{"formula": "rhombohedral ordered Cd0.5Zn0.5Ga2O4", "sg": "R3m", "case": "lattice fixed to that of CdZnIn4O8", "xc": "N12-SX", "theoretical band gap [eV]": 1.99}
{"formula": "monoclinic ordered CuAl0.5In0.5W2O8", "sg": "C2", "xc": "hybrid DFT (HSE06)", "theoretical band gap [eV]": 2.34}